DFT results

compound & space group & theory & electronic DOS in a window of about ±0.2 eV centered on the Fermi energy [states/eV per atom] \\
\hline
Pt3CuAl4 & #47 & MS-PBEl & 0.276 \\